Simulation summary

| compound | symmetry | system | functional | remark | result |
|---|---|---|---|---|---|
| bilayer of MoSiGeN4 (N-Ge-N-Mo-N-Si-N from the bottom) on MoSi2N4 in AbBcBbA BaAcAaB stacking | - | stacking notation starts at the bottom, capitals mark anions, common in-plane lattice imposed on the layers | r²SCAN+rVV10 | not checked against measurements | vertical distance between the nearest atomic planes of adjacent layers 2.841 angstrom; electrostatic potential jump from the vacuum below to the vacuum above 640.3 mV; interlayer shear mode (SM) frequency for rigid layers 23.8 cm-1; interlayer breathing frequency ω_LB in the rigid-layer model 34.9 cm-1; areal density of electrons transferred from the bottom to the top layer -1.37 ×10¹² cm⁻² |
| zinc blende gallium phosphide | #216 | substitutional Ir impurity at the Ga site | r²SCAN with HSE06 band edges | a charge may not be stable | q_max (stable charge states) 2 e |
| anatase-phase TiO₂ in which 1 La and 1 Sb replace Ti atoms in a cell of 16 formula units | - | stress-free P1 structure, lowest-energy arrangement identified, parent anatase axes, a ≤ b | r²SCAN+rVV10 | not checked against measurements; functionals give different space groups | a-axis length 3.785 angstrom; lattice constant b 3.810 angstrom; length of lattice vector c 9.966 angstrom; V per formula unit 35.92 Å^3; largest absolute difference between a cell angle and 90° 0.3 deg |
| aqueous Si(GeH₃)(SiH₃)(OH)-GeH₃ + OH⁻ reaction (Si–Ge cleavage, SiGe cluster model) | - | with 3 extra explicit water molecules and 1 M etchant, via an associative route | r²SCAN-D4/SMD//B3LYP-D4 | this method missed its lab check; ωB97M-V's barriers for Ge and SiGe are far above those from measured etch rates | effective activation Gibbs energy at 25 °C (maximum rise above the lowest preceding minimum, reactants included) 60.9 kJ mol⁻¹; log10 of the Eyring rate constant per bond (s⁻¹) at 25 °C and 1 M etchant 2.1 |
| hydroxyl-covered (0001) facet of hexagonal-phase La₂O₃ (10.0 OH/nm²) | - | band of the O-H stretch of hydrogen-bonded OH bonded to three La (one mode per cell) at the reacting site after the step O-H* + MoO2Cl2 → O-MoO2Cl* + HCl, 1.2 nm² supercell | r²SCAN+rVV10 | such values missed their lab check in r2SCAN+rVV10; one of several forms of this termination; the product may have lower forms; rough for a hydrogen-bonded group | Morse-corrected vibrational frequency 3550 cm-1 |
| rhodium silicide | #62 | freestanding 0.77 nm (010) film, number of atomic layers N = 5 | RPBE on rescaled r²SCAN geometries | functionals differ widely on its moments | density of states at the Fermi level 0.660 states/(eV atom) |
| Ti | P63/mmc | dissolved Rh | r2SCAN meta-GGA | this method missed its lab check | equilibrium interstitial diffusion activation energy Q, measured from its lowest-energy site 1.70 eV |
| vanadium aluminum carbide | #194 | migration of the Ga interstitial | PBEsol on r²SCAN geometries | not checked against measurements | activation energy for migration within the (001) plane 0.24 eV; upper bound on the migration barrier for three-dimensional diffusion 6.54 eV; solution energy at the highest saddle point, relative to bulk Ga 3.26 eV |
| beta-Ga2O3 | C2/m | Li on Ga's site next to interstitial H, charge 0, spin 1/2, on the Ga site with 4 O at a mean 1.84 Å, about C1 symmetry, nucleus: Ga with 4 O at 1.82 to 1.89 Å, 1.89 Å from the atom with the most spin | PBEsol on HSE06 geometries | the isotropic part lacks core polarization | Fermi contact term for ⁶⁹Ga -66.5 MHz; axial hyperfine coupling constant b of ⁶⁹Ga (with A∥ = a + 2b) 1.38 MHz |
| Y interstitial in a-Cu₅₀Ta₅₀ | - | relaxed from the largest voids, site-averaged | PBEsol on r²SCAN geometries | not checked against measurements; a learned potential made the glass; other atoms move most in some hops | E_sol at the saddle point of the easiest hop, referenced to bulk Y 2.58 eV |
| splitting of surface-bound CHCCHCC into surface-bound CCCHCC and H on the Al/Co-terminated (110) face of CoAl already carrying 14.3 adsorbed aluminum atoms per square nanometer | - | 0.91 nm² surface supercell | optB88-vdW//rev-vdW-DF2 | the same calculation in rev-vdW-DF2 missed its lab check on clean surfaces' barriers; the surface itself rearranges | reaction barrier measured from the adsorbed reactant 1.69 eV; reverse barrier height, E_b,rev, from products at infinite separation on the surface 1.61 eV; transition-state energy relative to that on the clean surface, both referenced to the gas phase 1.63 eV |
| short-circuited Ni(001)/PbZr₀.₅Ti₀.₅O₃(001)/Ni(001) capacitor with a tetragonal P4mm film | - | 16 cation planes thick, ending in (Zr,Ti)O2 below and PbO above, ordered alloy, fcc Ni strained to fit the film, single domain, polarized toward the top interface, planes counted from the interface that the polarization points away from | r²SCAN+rVV10 | not checked against measurements | mean net Bader charge on the cations of cation layer 13 2.46 e; mean net Bader charge on the cations of cation layer 14 1.40 e; mean net Bader charge on the cations of cation layer 15 2.45 e; mean net Bader charge on the cations of cation layer 16 0.90 e |
| H₂O on (CH₃)₃CN-precovered Mo(110) (2.9 (CH₃)₃CN/nm²) | - | 1.75 nm² surface supercell | rev-vdW-DF2 | this method missed its lab check on clean surfaces | energy of adsorption (negative = exothermic) -0.49 eV |
| a shorted capacitor of wurtzite Ga0.67Sc0.33N (0001) between Au(111) electrodes | - | 8 cation planes thick, ordered alloy with zigzag chains of the rarer cation, fcc Au strained to fit the film, abrupt single-domain model | r²SCAN+rVV10 | not checked against measurements | out-of-plane electric field E_z inside the film (negative if antiparallel to P) -3.1 MV/cm |
| (0001) surface of GaN with an F : top-Ga ratio of 3 : 4 | - | reaction Ga* + F* + SiI4(g) → GaI* + SiFI3(g) at a top Ga atom (originally bonded to 3 N and 3 F), surface unit cell of 1.40 nm² | r²SCAN+rVV10 | not checked against measurements; the polar slab has an unscreened field | reaction energy for uptake of the ligand -1.44 eV |
| amorphous phase of In-Ga-Zn-O with 5:1:6 cation stoichiometry | - | O atom (of a hydroxyl; neighbours Zn at 1.98 Å (which has 4 O), Zn at 2.00 Å (4 O), In at 2.20 Å (5 O); H at 1.007 Å; 1.01 Å from the defect) at interstitial H (charge +1; as a hydroxyl; nearest metals Zn at 2.4 Å, Zn at 2.4 Å, In at 2.6 Å, Ga at 2.7 Å and In at 2.9 Å), broadened by 1 eV, energy scale aligned to the experimental peak of ZnO | r²SCAN with half a core hole | such values missed their lab check; a learned potential made the glass | oxygen K-edge XAS onset (0.25 Mb cross-section threshold) 533.83 eV; O K-edge XAS intensity-weighted average energy (IWAE, 528–548 eV) 540.30 eV; 1st peak energy in O K-XANES (of 2 peaks) 538.3 eV; O K-edge XAS peak position (peak 2 of 2) 541.5 eV |